Simulation summary

At the r2SCAN+rVV10 level, tetragonal AsBa₂BiCa₂O (I4mm, no. 107) shows a bulk modulus of 46 GPa.
At the DFT (r2SCAN) level, orthorhombic Au₂Gd₄O₉ (Pbcn, no. 60) shows a Neel temperature of 5.7 K, a mean field temperature of 8.8 K, a Curie Weiss temperature of -7.9 K, a magnon bandwidth of 0.68 meV, a fastest magnon speed of 0.26 km/s and a slowest magnon speed of 0.16 km/s.
According to r2SCAN+U, Pu3F8 (Pm-3m) has an electrons per atom (filled shells, Pu 6d) of 0.8, a band centre from the Fermi level (filled shells, Pu 6d) of -8.24 eV, an electrons per atom (filled shells, Pu 5f) of 5.5, a band centre from the Fermi level (filled shells, Pu 5f) of -1.77 eV, an electrons per atom (filled shells, F 2p) of 5.5 and a band centre from the Fermi level (filled shells, F 2p) of -7.60 eV.
At the DFT (r2SCAN) level, ScHf3Pt2 (Pmc21) shows a states at the Fermi level per eV per atom of its element (Sc 3d) of 0.55, a states at the Fermi level per eV per atom of its element (Hf 5d) of 0.52 and a states at the Fermi level per eV per atom of its element (Pt 5d) of 0.13.